Computed values

## rearranged form of bare β-Si3N4(0001), after replacing 2 N by 3 O at 5.3 places per nm², reaction 2 N(surface) + 3 H2O(g) → 3 O(surface) + 2 NH3(g), 1.50 nm² cell
HSE06//r²SCAN+rVV10 results
remark: not checked against measurements; a rebuilt layer, which a real surface needn't reach; its edge-sharing tetrahedra may be unusually reactive; the slab may be too thin
avg. reaction energy, zero to current coverage: -4.99 eV
avg. reaction energy, initial coverage 4.0 nm⁻², final coverage as stated: -3.99 eV

## reaction CuCl* → Cu* + Cl* on Al-terminated θ-CuAl2(001) precovered with 21.9 Cu per nm², 1.46 nm² cell
harmonic transition-state theory on optB88-vdW//rev-vdW-DF2 results
remark: the same calculation in rev-vdW-DF2 missed its lab check on clean surfaces' barriers; the surface itself rearranges; the layer rearranges into a lower form than its reference; the layer has a lower arrangement that the search missed; the layer is metastable; no saddle was found on the path; may be too fast, as any rise to the separated fragments isn't counted; a reactant or product has no intact minimum
log10 of the reverse rate constant in s⁻¹ at 300 °C, per site at unit coverages: 13.1

## the reaction iPr-amd* → CH3CH(CH3)NC(CH3)NC(CH3)CH3* + H* on Co/Si-terminated CoSi(100), iPr-amd: N,N'-diisopropylacetamidinate
rev-vdW-DF2 results
d(C–H) at the transition state for the bond being cleaved: 1.60 Å
rigid-slab imaginary frequency at the first-order saddle point, given as a positive number: 708 1/cm
q_ads(TS), net Bader charge: -0.87 e
ZPE difference between transition state and initial state: -0.16 eV

## ABC-type thermal ALD of Ru on Ru(0001) (A = Ru(acac)2(CO)2, B = O2, C = NH3), doses: 10 Pa for 2 s then 100 Pa for 10 s then 100 Pa for 10 s, with 5 s purges, acac: acetylacetonate
a mean-field microkinetic model on r²SCAN+rVV10//rev-vdW-DF2 (worse than guessing on published processes) results
remark: this model missed its lab check; the model has no sink for the precursor's carbon, so any that stays limits growth; no sign that the precursor is stable
highest temperature of the ALD window, scanned from 50 to 400 °C: 400 °C

## Ga dangling bond (backed by three N) with added H near the interface of SiO2 on the polar faces of GaN, 0.7 Å into the GaN from interface 1, the Ga face, (0001), of GaN against SiO2
r2SCAN results
remark: one site in one model; a lower structure may be missing; not checked against measurements
ΔE(passivation) with H2 molecules as the source or sink of atoms, for εF at midgap in GaN (negative values exothermic): 0.08 eV

## an O vacancy near the interface of amorphous HfO2 on amorphous In3GaZn2O8, 2.8 Å into the amorphous In3GaZn2O8 from interface 2, total charge +2, reaction: H in the O vacancy + H on a nearby anion → the vacancy + H2
r²SCAN + transition-state theory with a kT/h prefactor results
remark: one path at one site in one model; the reactants have a lower arrangement; not checked against measurements
log10 of the zero-point-energy-corrected forward reaction frequency in Hz (s⁻¹) at 125 °C: 7.1
log10 of the zero-point-energy-corrected forward reaction frequency in Hz (s⁻¹) at 400 °C: 9.7

## Si, substitutional In atom (In_Si), charge 0, spin 1/2, about Cs symmetry, nucleus: In with 4 Si at 2.52 to 2.60 Å, part of the defect, 2.6 Å from the atom with the most spin
r²SCAN on HSE06 geometries results
remark: the cell is far too small for this state
local spin population from Voronoi analysis: 0.054 electrons

## amorphous HfO2 film surface with an areal OH density of 6.7/nm², reaction OH* + EtOH → OEt* + H2O (EtOH = ethanol), 1.19 nm² cell, gas at 10 Pa
transition-state theory on optB88-vdW//r²SCAN+rVV10 results
remark: not checked against measurements; one patch of a glass that a learned potential made
Arrhenius activation energy for product desorption into the gas phase at 250 °C: 0.80 eV
log10 k in s⁻¹ for the product desorption step at 250 °C: 8.7

## N(CH3)3 adsorption on Ni-terminated δ-Ni2Si(100), axes ordered b < a < c
rev-vdW-DF2 results
remark: this method missed its lab check
E_ads (negative if bound): -1.51 eV
reaction energy to form it from the gases CH4, NH3 and H2: 1.12 eV

## process SiH2Br(g) + e⁻ → SiHBr(g) + H⁺(g) + 2e⁻
B2GP-PLYP-D3(BJ)//ωB97X-D3(BJ) results
remark: not checked against measurements
thermochemical threshold at 0 K: 16.07 eV

## Mo(110) slab with a p(2×1) array of O adatoms in threefold-coordinated hollows (½ monolayer), surface Mo atom (bonded to O and 10 Mo, and to I of the adsorbate; 1.1 Å below the adsorbate-free surface's top heavy atom; one of 4 alike) beside intact adsorbed HfI4, coverage 0.89 per nm²
r²SCAN on r²SCAN+rVV10 geometries results
Bader atomic charge q(Mo) in the electronic ground state: 0.39 e
net Bader charge of the core-ionized molybdenum atom, core-hole charge included: -0.06 e
spread of the Mo 3d5/2 initial-state shifts across like atoms (highest minus lowest): 0.22 eV

## surface reaction AlBr2_ads → AlBr_ads + Br_ads on Al3Sc(111), Al/Sc termination
r²SCAN+rVV10//rev-vdW-DF2 results
remark: the same calculation in rev-vdW-DF2 missed its lab check
energy barrier for the surface reaction from the adsorbed initial state: 0.12 eV